MgNiZn11 (P-1, no. 2) by MS-B86bl → density of states within about 0.4 eV of the Fermi energy 0.309 states/eV per atom
CaYNi2As2 (P6_3/mmc, no. 194), neutral Ca-on-As antisite (Ca_As), 36-atom simulation cell by r2SCAN+rVV10 → density of states within about 0.4 eV of the Fermi energy 0.466 states/eV per atom
C15 TiCo2 (Fd-3m, no. 227), Ti-site Mg (Mg_Ti), 1-in-8 replacement by PBEsol → density of states within about 0.4 eV of the Fermi energy 1.375 states/eV per atom
Y2AuP2O (C2/m, no. 12), O-site Cl (Cl_O), 1-in-6 replacement by r2SCAN → density of states within about 0.4 eV of the Fermi energy 0.153 states/eV per atom
SnGe (Cm) by r2SCAN → density of states within about 0.4 eV of the Fermi energy 0.107 states/eV per atom
La2AsSe (I4_1/amd, no. 141), neutral La monovacancy (V_La), 32-atom simulation cell by LDA → density of states within about 0.4 eV of the Fermi energy 0.293 states/eV per atom
FeCo7Ni2 (P3m1, no. 156), Co-site Ru (Ru_Co) (site 2 of 7), doped with 3.57% ruthenium by r2SCAN → density of states within about 0.4 eV of the Fermi energy 0.757 states/eV per atom, spin polarization near the Fermi level -65.36 %, net spin magnetic moment per cell 66.32 μ_B, largest on-site spin moment 2.865 μ_B
Y8CTe3S3 (R-3m), neutral H interstitial, 30-atom cell by HSE06 → density of states within about 0.4 eV of the Fermi energy 0.324 states/eV per atom
Sr2IrAuIn4 (Amm2, no. 38), neutral Ir monovacancy (V_Ir), 32-atom simulation cell by PBEsol → density of states within about 0.4 eV of the Fermi energy 0.466 states/eV per atom
Ge6C (C2/m, no. 12), Ge-site Sb (Sb_Ge) (site 5 of 6), 1-in-24 replacement by SOGGA → density of states within about 0.4 eV of the Fermi energy 0.115 states/eV per atom
hcp nickel (P6_3/mmc, no. 194), Zn on a lattice site (Zn_Ni), 1-in-36 replacement by r2SCAN → density of states within about 0.4 eV of the Fermi energy 1.384 states/eV per atom, spin polarization near the Fermi level -76.71 %, largest on-site spin moment 0.737 μ_B
HfTi2C2N (P3m1) by r2SCAN → density of states within about 0.4 eV of the Fermi energy 0.208 states/eV per atom